NbPd12Al3 (P4/mmm) by DFT (r2SCAN) → density of electronic states at εF 0.46 per eV per atom
Ba2YPd3Sb4 (P-4m2) by r2SCAN+rVV10 → density of electronic states at εF 0.35 per eV per atom